Computed values

Q: What does r²SCAN+rVV10 give for CsDyCdSe3 (Cmcm)?
A: The stiffness matrix element C<sub>44</sub> is 11.1 GPa, the stiffness matrix element C<sub>55</sub> is 24.1 GPa and the stiffness matrix element C<sub>66</sub> is 16.2 GPa.

Q: What does r2SCAN give for AuPt<sub>2</sub>Ca<sub>4</sub> (#166)?
A: The ρλ along the worst axis is 26.8 ×10⁻¹⁶ Ω m².

Task: estimate the r²SCAN+rVV10 result for TlTcH2Cl8 (C2/m).
Answer: Tl 6s orbital occupancy per atom 1.6, thallium 6s band centre (filled states only, valence band top at zero) -4.82 eV, Tl 6p orbital occupancy per atom 1.0, Tc 4d orbital occupancy per atom 5.2, technetium 4d band centre (filled states only, valence band top at zero) -3.56 eV and H 1s orbital occupancy per atom 0.5

Task: estimate the HSE06 result for PuCoBaO<sub>6</sub> (#163).
Answer: calculated min. direct gap 2.52 eV

Task: estimate the r2SCAN result for Ga<sub>9</sub>Sr<sub>5</sub> (#63).
Answer: average partial charge on strontium by Bader partitioning 1.30 e and average partial charge on gallium by Bader partitioning -0.72 e

Task: estimate the r2SCAN result for Pd<sub>6</sub>VHf (#123).
Answer: average interband dielectric loss factor ε″ over the 800–2500 nm band 20

Q: What does HSE06 give for Sr2PaH8 (Immm)?
A: The calculated bandgap is 1.10 eV.

Q: What does HSE06 give for C<sub>34</sub>H<sub>20</sub>F<sub>4</sub>O<sub>2</sub> (#2)?
A: The calculated bandgap is 1.58 eV.